Simulation summary

amorphous oxide with a metal composition of In:Ga:Zn = 5:1:6, Zn atom (with a share of the trapped electrons; neighbours O at 1.94, 1.95 and 2.03 Å; nearest metal In at 2.50 Å; 3.86 Å from the defect) at an O vacancy holding one H (charge -1; as H on metal; the missing O was bonded to 3 In and 1 Zn; nearest metals Zn at 1.7 Å, In at 1.9 Å, In at 2.7 Å, Zn at 3.1 Å and In at 3.2 Å) by LAK ΔSCF on r2SCAN geometries (remark: not checked against measurements; a learned potential made the glass; metals trap two of the electrons, and in HSE06 such forms are almost never as stable as charge +1; without the cell's charged background, about 0.2 eV higher per unit of positive charge) => core-electron binding energy shift ΔCEBE of Zn 2p from the Zn mean in the defect-free film 0.07 eV
amorphous Ga-Zn-O with Ga:Zn = 1:5, Zn atom (neighbours O at 1.95, 1.98, 1.99 and 2.09 Å; nearest metal Zn at 2.81 Å; 2.42 Å from the defect) at interstitial H (charge +1; as a hydroxyl; nearest metals Zn at 2.4 Å, Zn at 2.5 Å, Zn at 2.5 Å, Zn at 2.6 Å and Zn at 2.6 Å) by HSE06 ΔSCF on r2SCAN geometries (remark: not checked against measurements; a learned potential made the glass; without the cell's charged background, about 0.2 eV higher per unit of positive charge) => core-electron binding energy shift ΔCEBE of Zn 2p from the Zn mean in the defect-free film 0.46 eV
amorphous In-Zn-O with In:Zn = 1:3, Zn atom (neighbours O at 1.93, 1.99 and 1.99 Å; H at 1.66 Å; nearest metal Zn at 2.82 Å; 1.66 Å from the defect) at an O vacancy holding one H (charge -1; as H on metal; the missing O was bonded to 1 In and 3 Zn; nearest metals In at 1.5 Å, Zn at 1.8 Å, Zn at 1.9 Å, Zn at 2.2 Å and In at 3.3 Å) by LAK ΔSCF on r2SCAN geometries (remark: not checked against measurements; a learned potential made the glass; it may ionize in a larger cell; metals trap two of the electrons, and in HSE06 such forms are almost never as stable as charge +1; without the cell's charged background, about 0.2 eV higher per unit of positive charge) => core-electron binding energy shift ΔCEBE of Zn 2p from the Zn mean in the defect-free film 0.03 eV
amorphous In-Zn-O with In:Zn = 1:2, Zn atom (neighbours O at 1.89, 1.96 and 2.02 Å; H at 1.68 Å; nearest metal Zn at 2.73 Å; 1.68 Å from the defect) at an O vacancy holding one H (charge +1; as H on metal; the missing O was bonded to 1 In and 3 Zn; nearest metals Zn at 1.7 Å, In at 1.9 Å, Zn at 2.2 Å, Zn at 2.7 Å and In at 3.3 Å) by HSE06 ΔSCF on r2SCAN geometries (remark: not checked against measurements; a learned potential made the glass; without the cell's charged background, about 0.2 eV higher per unit of positive charge) => core-electron binding energy shift ΔCEBE of Zn 2p from the Zn mean in the defect-free film 0.67 eV
amorphous oxide with a metal composition of In:Ga:Zn = 1:3:6, Zn atom (with a share of the trapped electrons; neighbours O at 1.95, 2.06 and 2.10 Å; nearest metal Zn at 2.42 Å; 2.85 Å from the defect) at interstitial H (charge -1; as a hydroxyl; nearest metals Zn at 2.6 Å, Zn at 2.7 Å, Zn at 2.9 Å, Ga at 3.0 Å and In at 3.2 Å) by r2SCAN ΔSCF (remark: not checked against measurements; a learned potential made the glass; it may ionize in a larger cell; metals trap two of the electrons, and in HSE06 such forms are almost never as stable as charge +1; without the cell's charged background, about 0.2 eV higher per unit of positive charge) => core-electron binding energy shift ΔCEBE of Zn 2p from the Zn mean in the defect-free film -0.15 eV
amorphous oxide with a metal composition of In:Ga:Zn = 1:3:2, Zn atom (neighbours O at 1.90, 1.95, 1.96 and 2.05 Å; nearest metal Ga at 2.79 Å; 2.31 Å from the defect) at an O vacancy (charge +2; the missing O was bonded to 1 In, 2 Ga and 1 Zn; nearest metals In at 2.1 Å, Zn at 2.3 Å, Ga at 2.4 Å, Ga at 2.4 Å and In at 2.8 Å) by r2SCAN ΔSCF (remark: not checked against measurements; a learned potential made the glass; without the cell's charged background, about 0.2 eV higher per unit of positive charge) => core-electron binding energy shift ΔCEBE of Zn 2p from the Zn mean in the defect-free film 0.02 eV
monoclinic Ga2O3, Ga-site Zn adjacent to O-site N, charge 0, on the O site with 3 Ga at 1.84 to 1.94 Å and the Ga site with 4 O at 1.84 to 1.87 Å, atom: Zn with 3 O at 1.90 to 1.97 Å and 1 N at 2.00 Å, part of the defect by PBEsol ΔSCF on r2SCAN geometries (remark: such values missed their lab check, which had only other elements) => ΔE_B(Zn 2p) relative to Zn_Ga (q = -1) 0.58 eV
amorphous InGaZnO4, Zn atom (with a share of the trapped electrons; neighbours O at 1.94, 2.02 and 2.11 Å; nearest metal Ga at 2.58 Å; 1.56 Å from the defect) at an O vacancy with one H 2.3 Å away (charge -1; as H on metal; the missing O was bonded to 1 In and 2 Ga; the metals nearest to the vacant site are Ga at 1.5 Å, Zn at 1.6 Å, Zn at 2.3 Å, Ga at 2.5 Å and Ga at 3.0 Å) by r2SCAN ΔSCF (remark: not checked against measurements; a learned potential made the glass; metals trap two of the electrons, and in HSE06 such forms are almost never as stable as charge +1; without the cell's charged background, about 0.2 eV higher per unit of positive charge) => core-electron binding energy shift ΔCEBE of Zn 2p from the Zn mean in the defect-free film -0.15 eV
amorphous Al2O3 on amorphous InGaZn4O7, Zn atom (bonded to 1 N at 1.88 Å and 2 O at 1.96 to 2.11 Å; bonded to the added N; 2.8 Å into the amorphous InGaZn4O7 from the interface) at an O vacancy with added N (charge -1; 2.1 Å into the amorphous InGaZn4O7 from the interface) in a stack by r2SCAN ΔSCF on HSE06 geometries (remark: atoms' shifts narrowly missed their lab check; one small model of the interface) => Zn 2p core-level shift relative to the same atom in the defect-free structure -0.81 eV
amorphous Ga-Zn oxide (Ga:Zn = 1:2), Zn atom (with a share of the trapped electrons; neighbours O at 1.91, 2.05 and 2.31 Å; nearest metal Zn at 2.34 Å; 4.9 Å from the defect) at interstitial H (charge -1; as a hydroxyl; nearest metals Zn at 2.4 Å, Zn at 2.4 Å, Zn at 2.4 Å, Zn at 2.7 Å and Ga at 2.9 Å) by LAK ΔSCF on r2SCAN geometries (remark: not checked against measurements; a learned potential made the glass; it may ionize in a larger cell; metals trap two of the electrons, and in HSE06 such forms are almost never as stable as charge +1; includes a lasting rearrangement of the glass; without the cell's charged background, about 0.2 eV higher per unit of positive charge) => core-electron binding energy shift ΔCEBE of Zn 2p from the Zn mean in the defect-free film -0.42 eV
amorphous oxide with a metal composition of In:Ga:Zn = 2:1:3, Zn atom (neighbours O at 1.91, 1.93, 1.99 and 2.01 Å; nearest metal Zn at 2.95 Å; 3.49 Å from the defect) at an O vacancy (charge +2; the missing O was bonded to 2 In and 2 Zn; nearest metals Zn at 1.8 Å, In at 2.6 Å, Zn at 2.6 Å, In at 2.7 Å and In at 3.4 Å) by HSE06 ΔSCF on r2SCAN geometries (remark: not checked against measurements; a learned potential made the glass; includes a lasting rearrangement of the glass; without the cell's charged background, about 0.2 eV higher per unit of positive charge) => core-electron binding energy shift ΔCEBE of Zn 2p from the Zn mean in the defect-free film -0.50 eV
amorphous oxide with a metal composition of In:Ga:Zn = 1:4:1, Zn atom (neighbours O at 1.91, 1.97 and 2.01 Å; H at 1.71 Å; nearest metal Zn at 2.71 Å; 1.71 Å from the defect) at an O vacancy holding one H (charge +1; as H on metal; the missing O was bonded to 1 In, 1 Ga and 2 Zn; nearest metals Zn at 1.9 Å, Zn at 1.9 Å, In at 2.2 Å, Ga at 2.5 Å and Ga at 3.6 Å) by LAK ΔSCF on r2SCAN geometries (remark: not checked against measurements; a learned potential made the glass; without the cell's charged background, about 0.2 eV higher per unit of positive charge) => core-electron binding energy shift ΔCEBE of Zn 2p from the Zn mean in the defect-free film 0.54 eV